WMoO4 in P-6m2 by PBE+D3(BJ) => hole mass (harmonic mean over directions) 0.494 m_e, shear modulus (Hill average) 58.79 GPa, Young's modulus (Hill average) 149.0 GPa, elastic constant C11 501.8 GPa, elastic constant C12 173.4 GPa
Al2LuBO6 in No. 155 by PBE (remark: doubtful) => hole mass (harmonic mean over directions) 1.905 m_e